Simulation summary

Q: What does DFT (r2SCAN) give for Fe5Co4 in #139?
A: The K0 is 195 GPa.

Task: estimate the PET-MAD-S 1.6 (machine-learned potential) result for Y2Zn3 in #63.
Answer: K0 62 GPa

Task: estimate the MACE-MPA-0+D3(BJ) (machine-learned potential) result for Al4TiGeO10 in #38.
Answer: K0 196 GPa

Q: What does DFT (PBEsol) give for RbAg3Se2 in #164?
A: The K0 is 13 GPa.

Q: What does PET-OMAD-S (machine-learned potential) give for ScVB4 in #191?
A: The K0 is 216 GPa.

Task: estimate the PET-OMat-S (machine-learned potential) result for Cu2FeAlO4 in #164.
Answer: K0 144 GPa

Task: estimate the PET-OMat-S (machine-learned potential) result for YNiAl5 in P4/mmm.
Answer: K0 88 GPa

Task: estimate the DFT (PBEsol) result for SrNi4P2 in #136.
Answer: K0 156 GPa

Task: estimate the PET-MAD-S 1.6 (machine-learned potential) result for CsHgBiF6 in #149.
Answer: K0 22 GPa

Task: estimate the GFN1-xTB (tight binding) result for Al3Ga3P5As in #1.
Answer: K0 63 GPa

Q: What does DFT (PBEsol) give for Rb2TiF5 in #71?
A: The K0 is 38 GPa.

Task: estimate the DFT (PBEsol) result for WRh8 in #139.
Answer: K0 300 GPa

Q: What does Stillinger-Weber (force field) give for Cd4S2TeSe in I-4?
A: The K0 is 54 GPa.

Task: estimate the PET-MAD-S 1.6 (machine-learned potential) result for Ca2TeF2 in #69.
Answer: K0 57 GPa

Task: estimate the DFT (PBEsol) result for Ba2H2BrCl3 in #6.
Answer: K0 32 GPa

Task: estimate the MACE-MPA-0 (machine-learned potential) result for La2Cu3Pd3Ni4 in #65.
Answer: K0 119 GPa

Q: What does PET-OMat-S (machine-learned potential) give for Rh5Ni4 in #139?
A: The K0 is 210 GPa.

Task: estimate the PET-OMat-S (machine-learned potential) result for Fe3SnGe in #166.
Answer: K0 106 GPa

Task: estimate the PET-MAD-S 1.6 (machine-learned potential) result for Ta3VB4 in #8.
Answer: K0 251 GPa

Task: estimate the SevenNet-0 (machine-learned potential) result for Ta3In in Pm-3n.
Answer: K0 185 GPa

Task: estimate the MACE-MPA-0 (machine-learned potential) result for BaSrCa2Sb2O in #44.
Answer: K0 37 GPa

Task: estimate the PET-MAD-S 1.6 (machine-learned potential) result for Rb2BaCd2SeS3 in #8.
Answer: K0 18 GPa

Q: What does GFN1-xTB (tight binding) give for Pb6SSe3Te2 in #12?
A: The K0 is 95 GPa.

Task: estimate the SevenNet-l3i5+D3(BJ) (machine-learned potential) result for Bi2O2Se in #15.
Answer: K0 71 GPa

Q: What does SevenNet-l3i5 (machine-learned potential) give for Al8N4As3P in #8?
A: The K0 is 90 GPa.

Q: What does SevenNet-l3i5 (machine-learned potential) give for Rh3Sn4 in R-3m?
A: The K0 is 112 GPa.

Q: What does PET-OMAD-S (machine-learned potential) give for Ca2ZrSnS6 in #14?
A: The K0 is 66 GPa.

Q: What does PET-MAD-S 1.6 (machine-learned potential) give for Ba2MgB2S6 in #12?
A: The K0 is 44 GPa.

Task: estimate the SevenNet-0 (machine-learned potential) result for MoCoNi2Si5 in #44.
Answer: K0 170 GPa

Task: estimate the DFT (PBEsol) result for Ta5WC6 in #12.
Answer: K0 351 GPa

Task: estimate the PET-OMat-S (machine-learned potential) result for Fe6Co2PdPtNi2 in #8.
Answer: K0 152 GPa

Q: What does DFT (PBEsol) give for Nb4V2C3 in #157?
A: The K0 is 227 GPa.